{"formula": "SnPtTe₂S₂", "sg": "P1̄, #2", "xc": "rev-vdW-DF2", "volumetric mass density [g/cc]": 7.043, "average distance from each atom to its closest neighbor [Å]": 2.555, "length of lattice vector a [Å]": 6.071, "b [Å]": 7.641, "lattice parameter c [Å]": 7.651, "average distance between Te and its 3 nearest neighbours [Å]": 2.810}
{"formula": "Au₂InSn₃", "sg": "P6̄m2, #187", "case": "neutral Sn-on-In antisite, vs. pure elements, 36 atoms/cell", "xc": "PET-OMAD-S (machine-learned potential)", "ΔEf [eV]": 0.02}
{"formula": "Ta₅Ni₈", "sg": "R3̄m, #166", "case": "(101̄1) face, thickness t = 12.2 Å", "xc": "vdW-DF3-opt2", "remark": "doubtful: it includes the strain energy of another functional's geometry", "surface energy [J m-2]": 2.79}
{"formula": "hafnium tungstate (HfW₂O₈)", "sg": "P3̄m1, #164", "case": "two-dimensional structure, layer number N = 1", "xc": "HISS", "theoretical band gap [eV]": 6.21}
{"formula": "ZnCdHg4Se2Te4", "sg": "C2", "xc": "DFT-PBEsol", "remark": "doubtful: it relaxed to a cell whose proportions differ from the given one's by over 8%", "theoretical band gap [eV]": 0.66}
{"formula": "Nb₄ZnSi", "sg": "P4/mcc, #124", "case": "Ge replacing Si, sublattice concentration 1/4", "xc": "DFT-HSE06", "energy of substitution [eV]": 0.63}
{"formula": "La₂AsTe", "sg": "R3m, #160", "case": "P replacing Te, sublattice concentration 1/13", "xc": "DFT-HSE06", "N(E) within ~0.4 eV of EF [states/eV per atom]": 0.450}
{"formula": "AgTeO₃", "sg": "P2₁/m, #11", "case": "Bi replacing Te (6-fold site), sublattice concentration 1/8", "xc": "DFT-HSE06", "remark": "doubtful: it includes the strain energy of another functional's geometry", "energy of substitution [eV]": 2.17}
{"formula": "InGaAl₂P₂Sb₂", "sg": "Cm, #8", "xc": "PET-OMat-S+D3(BJ) (machine-learned potential)", "formation energy [eV per atom]": -0.16}
{"formula": "CaRhZn", "sg": "C2/m, #12", "case": "Cd replacing Zn, sublattice concentration 1/12", "xc": "DFT-r2SCAN", "length of lattice vector a [Å]": 9.185, "b [Å]": 5.311, "lattice parameter c [Å]": 5.681, "avg. dopant–NN distance (6 neighbors) [Å]": 2.735, "relative change in volume per atom [%]": 1.264}
{"formula": "LaCu₂F₆", "sg": "C2/m, #12", "case": "(110) face, thickness t = 14.7 Å", "xc": "WC", "N(E) within ~0.2 eV of EF [states/eV per atom]": 0.415, "spin polarisation of the electronic states near the Fermi level [%]": -99.99, "largest on-site spin moment [μB]": 0.423}
{"formula": "CaCu₈As₄", "sg": "I4/m, #87", "case": "(101) face, thickness t = 7.1 Å", "xc": "r2SCAN+rVV10", "N(E) within ~0.2 eV of EF [states/eV per atom]": 0.416}